Simulation summary

Task: estimate the LDA result for a substitutional As impurity at the S site in B2S2Te [I41md] (substitution level 1/12) (remark: doubtful).
Answer: net spin moment of the cell 0.032 μB and largest spin moment on one atom 0.008 μB

Task: estimate the rev-vdW-DF2 result for a neutral Be vacancy defect in alpha-BeCl2 [Ibam] (30-atom supercell).
Answer: net spin moment of the cell 2 μB and largest spin moment on one atom 0.367 μB

Task: estimate the PBE result for a neutral Zr vacancy in ZrO2 [Pca21] (24-atom cell).
Answer: net spin moment of the cell 4 μB and largest spin moment on one atom 0.757 μB

Task: estimate the r2SCAN+D3(BJ) result for a neutral Sn vacancy defect in Zn2SnGeO6 [R3] (40-atom supercell).
Answer: net spin moment of the cell 4 μB and largest spin moment on one atom 0.385 μB

Q: What does PBEsol give for a neutral Ge vacancy defect in zinc-blende Si0.5Ge0.5 [F-43m] (54-atom supercell) (remark: doubtful)?
A: The net spin moment of the cell is 0.246 μB and the largest spin moment on one atom is 0.014 μB.

Task: estimate the vdW-DF-cx result for a substitutional C impurity at the N site (site 1 of 2) in beta-Si3N4 (substitution level 1/16).
Answer: net spin moment of the cell 1 μB and largest spin moment on one atom 0.353 μB

Task: estimate the r2SCAN result for a neutral Lu vacancy (site 2 of 2) in Lu2TaNbO8 [P2] (24-atom cell).
Answer: net spin moment of the cell 3 μB and largest spin moment on one atom 0.451 μB

Task: estimate the B3LYP result for a substitutional Ga impurity at the Pb site in PbSnSTe [R3m] (25% Ga doping) (remark: doubtful).
Answer: net spin moment of the cell 0.000 μB and largest spin moment on one atom 0.000 μB